{"formula": "Ga2O3 with an amorphous structure", "case": "Ga atom (neighbours O at 1.83, 1.88, 1.89 and 1.89 Å; H at 2.19 Å; nearest metal Ga at 2.82 Å; 2.07 Å from the defect) at an O vacancy holding one H (charge 0; as H on metal; the missing O was bonded to 3 Ga; nearest metals Ga at 1.9 Å, Ga at 2.1 Å, Ga at 2.1 Å, Ga at 3.1 Å and Ga at 3.6 Å)", "xc": "r2SCAN meta-GGA", "remark": "a learned potential made the glass; this form is never the stable one in HSE06", "local s spin magnetization inside the PAW sphere [electrons]": 0.014, "p-orbital spin population in the atom's PAW sphere [electrons]": 0.008, "d contribution to the atomic spin moment inside the PAW sphere [electrons]": 0.000}
{"formula": "amorphous ternary oxide containing gallium and zinc in a mole ratio of 2 to 1", "case": "O atom (neighbours Ga at 1.77 Å (which has 3 O), Ga at 1.93 Å (5 O), Ga at 2.08 Å (5 O); 2.64 Å from the defect) at an O vacancy (charge +1; the missing O was bonded to 2 Ga and 1 Zn; nearest metals Ga at 1.7 Å, Ga at 1.7 Å, Zn at 2.1 Å, Zn at 3.6 Å and Zn at 3.8 Å)", "xc": "HSE06 on r2SCAN geometries", "remark": "a learned potential made the glass; this form is never the stable one in HSE06", "local s spin magnetization inside the PAW sphere [electrons]": 0.003, "p-orbital spin population in the atom's PAW sphere [electrons]": 0.064}
{"formula": "In-Ga-Zn oxide (amorphous, 1:3:6 metal atomic ratio)", "case": "H atom (neighbours Zn at 1.78 Å (which has 3 O), In at 1.86 Å (4 O); nearest O at 2.70 and 2.70 Å) at an O vacancy holding one H (charge 0; as H on metal; the missing O was bonded to 1 In, 1 Ga and 1 Zn; nearest metals Ga at 2.1 Å, Zn at 2.2 Å, In at 2.2 Å, Zn at 3.3 Å and Zn at 3.5 Å)", "xc": "LAK on r2SCAN geometries", "remark": "a learned potential made the glass; it may ionize in a larger cell; this form is never the stable one in HSE06", "local s spin magnetization inside the PAW sphere [electrons]": 0.008}
{"formula": "amorphous ternary oxide containing gallium and zinc in a mole ratio of 1 to 1", "case": "O atom (neighbours Ga at 1.84 Å (which has 4 O), Ga at 1.85 Å (3 O), Ga at 1.89 Å (5 O); 3.17 Å from the defect) at an O vacancy holding one H (charge 0; as H on metal; the missing O was bonded to 2 Ga and 1 Zn; nearest metals Ga at 1.7 Å, Ga at 1.9 Å, Zn at 2.3 Å, Zn at 3.0 Å and Zn at 3.3 Å)", "xc": "HSE06 on r2SCAN geometries", "remark": "a learned potential made the glass; it may ionize in a larger cell; this form is never the stable one in HSE06", "local s spin magnetization inside the PAW sphere [electrons]": 0.011, "p-orbital spin population in the atom's PAW sphere [electrons]": 0.039}
{"formula": "In-Ga-Zn oxide (amorphous, 3:1:1 metal atomic ratio)", "case": "In atom (neighbours O at 2.14, 2.16, 2.20, 2.21, 2.26 and 2.27 Å; nearest metal In at 3.04 Å; 3.78 Å from the defect) at an O vacancy holding one H (charge 0; as H on metal; the missing O was bonded to 3 In; nearest metals In at 2.0 Å, In at 2.1 Å, In at 2.1 Å, Ga at 3.5 Å and In at 3.8 Å)", "xc": "r2SCAN meta-GGA", "remark": "a learned potential made the glass; it may ionize in a larger cell; this form is never the stable one in HSE06", "local s spin magnetization inside the PAW sphere [electrons]": 0.004, "p-orbital spin population in the atom's PAW sphere [electrons]": 0.001, "d contribution to the atomic spin moment inside the PAW sphere [electrons]": 0.001}
{"formula": "In-Ga-Zn oxide (amorphous, 2:3:1 metal atomic ratio)", "case": "Ga atom (neighbours O at 1.82, 1.84 and 1.85 Å; nearest metal In at 2.96 Å; 2.19 Å from the defect) at an O vacancy with one H 4.0 Å away (charge 0; as H on metal; the missing O was bonded to 2 In and 2 Ga; the metals nearest to the vacant site are In at 1.7 Å, Zn at 1.8 Å, Ga at 2.2 Å, Ga at 3.2 Å and Ga at 3.6 Å)", "xc": "r2SCAN meta-GGA", "remark": "a learned potential made the glass; it may ionize in a larger cell; this form is never the stable one in HSE06", "local s spin magnetization inside the PAW sphere [electrons]": 0.033, "p-orbital spin population in the atom's PAW sphere [electrons]": 0.052, "d contribution to the atomic spin moment inside the PAW sphere [electrons]": 0.019}
{"formula": "InGaZnO4 with an amorphous structure", "case": "H atom (neighbours In at 1.80 Å (which has 4 O), In at 2.30 Å (5 O); nearest O at 2.65 and 2.77 Å) at an O vacancy holding one H (charge 0; as H on metal; the missing O was bonded to 3 In; nearest metals In at 2.0 Å, In at 2.2 Å, In at 2.3 Å, Zn at 3.1 Å and In at 3.1 Å)", "xc": "HSE06 on r2SCAN geometries", "remark": "a learned potential made the glass; the structure isn't a minimum in HSE06; it may ionize in a larger cell; this form is never the stable one in HSE06", "local s spin magnetization inside the PAW sphere [electrons]": 0.018}
{"formula": "amorphous In-Ga-Zn oxide (In:Ga:Zn = 2:1:2)", "case": "Ga atom (neighbours O at 1.84, 1.90, 1.93 and 1.98 Å; H at 1.89 Å; nearest metal Zn at 2.89 Å; 1.89 Å from the defect) at an O vacancy holding one H (charge 0; as H on metal; the missing O was bonded to 2 In and 1 Ga; nearest metals Ga at 1.6 Å, In at 1.7 Å, Ga at 3.3 Å, In at 3.4 Å and Zn at 3.5 Å)", "xc": "HSE06 on r2SCAN geometries", "remark": "a learned potential made the glass; it may ionize in a larger cell; this form is never the stable one in HSE06", "local s spin magnetization inside the PAW sphere [electrons]": 0.002, "p-orbital spin population in the atom's PAW sphere [electrons]": 0.006, "d contribution to the atomic spin moment inside the PAW sphere [electrons]": 0.004}